Calculated properties

Within LDA, ZnAs4 [P21/c] is found to have a calculated band-gap energy of 0.0 eV. intermetallic TiNb2Ru3 (10-10) [P-3m1] (11.4 Å film) was studied in HSEsol, where its calculated band-gap energy equals 0.0 eV. In the lab, bulk FePd3 (Pm-3m) shows a band gap of 0 eV (a metal, no gap). Within HSE03, L12 FePd3 (311) (4.6 Å film) is found to have a calculated band-gap energy of 0.0 eV. When URh2Ge2 (phase not stated) is measured, the band gap is 0 eV (a metal, no gap). Within r2SCAN+SOC, URh2Ge2 (uranium rhodium germanide) [P4/nmm] (remark: not the ground state) is found to have a calculated band-gap energy of 0.0 eV. A (100)-oriented surface of YTe2 (yttrium telluride) [P4/nmm] (11.0 Å film) was studied in HSE06, where its calculated band-gap energy equals 0.0 eV. Within r2SCAN, a (101)-oriented surface of Nb4CrSi3 (niobium chromium silicide) [I4/mcm] (8.8 Å film) is found to have a calculated band-gap energy of 0.0 eV. A (10-10)-oriented surface of RbNiBr3 (rubidium nickel bromide) [P63/mmc] (6.3 Å film) was studied in HSE06 (remark: not the ground state), where its calculated band-gap energy equals 3.4 eV. Within HSE06, Sc5GeS5 (100) [C2/m] (11.0 Å film) is found to have a calculated band-gap energy of 0.0 eV.